First-principles data

Crystal, Symmetry, Theory, X-ray absorption cross section at the first maximum of the oxygen K edge in the full-core-hole approximation [Mb], Energy of the first absorption maximum at the oxygen K edge in the full-core-hole (FCH) approximation [eV], First inflection point of the O K-edge with a full core hole [eV], Position of the most intense feature in the oxygen K-edge spectrum calculated with a full 1s hole [eV]
tetragonal sodium ferrite, "I-42d, No. 122", "r2SCAN, with a whole hole", 0.618, 531.9, 530.1, 535.4